Within HSE06 on r2SCAN+rVV10 geometries, (Gd,Ce):HfO2, tetragonal P42/nmc, 6.25% Gd plus 3.12% Ce cation-site substitution with compensating vacancies on 1.56% of O sites (stress-free, one quasi-random Hf29Gd2CeO63 cell) (remark: not checked against measurements; 4f levels left out) is found to have a calculated E_g (counting any defect levels) of 3.94 eV. Within DFT-r2SCAN, ZrO2 (polar orthorhombic Pca2₁) doped with Sb on 18.8% of the cation sublattice and charge-balanced by vacancies on 4.69% of O sites (stress-free, one quasi-random Zr26Sb6O61 cell) (remark: not checked against measurements) is found to have a calculated E_g (counting any defect levels) of 2.75 eV. wurtzite GaN doped with 41.7% Gd on the cation sites (stress-free, one quasi-random Ga28Gd20N48 cell) was studied in DFT-HSE06 (remark: this method missed its lab check; 4f levels left out), where its calculated E_g (counting any defect levels) equals 2.68 eV. Within HSE06 on r2SCAN+rVV10 geometries, wurtzite Al0.67Sc0.33N with Mg on 8.33% of the cation sites and Hf on 8.33% of the cation sites (stress-free, one quasi-random Al24Sc16Hf4Mg4N48 cell, uniform polarization reversal through the layered hexagonal structure) is found to have a calculated E_g (at the transition state) of 2.57 eV. Within DFT-HSE06, polar orthorhombic (Pca21) Hf0.5Zr0.5O2 with La on 12.5% of the cation sites and compensating vacancies on 3.12% of the O sites (stress-free, one quasi-random Hf14Zr14La4O62 cell) (remark: not checked against measurements; the polar phase is strongly distorted) is found to have a calculated E_g (counting any defect levels) of 5.33 eV. Within HSE06 on r2SCAN+rVV10 geometries, anatase TiO2 with 2 Zn for Ti and 2 O vacancies in 8 formula units (lowest arrangement found, stress-free, space group P21) (remark: not checked against measurements; the anatase cell is probably only metastable; the anatase cell is partly reconstructed) is found to have a calculated E_g of 4.55 eV. h-BN-like bulk AlN (layers kept flat) with 16.7 cat.% La filling consecutive basal planes one at a time (stress-free, Al40La8N48 cell) was studied in DFT (LDA) (remark: the same calculation in HSE06 missed its lab check), where its calculated E_g (counting any defect levels) equals 0.75 eV. Within r2SCAN+rVV10, ZB GaN containing 50% indium (cation basis) (stress-free, one quasi-random Ga24In24N48 cell) (remark: the same calculation in HSE06 missed its lab check) is found to have a calculated E_g (counting any defect levels) of 0.75 eV. Within HSE06 on r2SCAN+rVV10 geometries, tetragonal (P42/nmc) Hf0.5Zr0.5O2 with La on 12.5% of the cation sites and Ta on 12.5% of the cation sites (stress-free, one quasi-random Hf12Zr12La4Ta4O64 cell) (remark: not checked against measurements; the tetragonal cell is distorted, and is tetragonal only on average) is found to have a calculated E_g (counting any defect levels) of 5.25 eV. CaTiO3 in its perovskite form ((110) film at -2% biaxial strain, space group Pnma) was studied in DFT-PBEsol (remark: not checked against measurements), where its calculated E_g equals 2.43 eV. Within DD-PBE0 on r2SCAN+rVV10 geometries, SrSnO3 in its perovskite form ((001) film at -3% biaxial strain, space group I4/mcm) (remark: not checked against measurements) is found to have a calculated E_g of 4.54 eV. perovskite-type BaZrO3 in which calcium replaces 1 of the barium atoms in 8 formula units (stress-free, space group Pm) was studied in HSE06 on r2SCAN+rVV10 geometries (remark: not checked against measurements), where its calculated E_g equals 4.83 eV.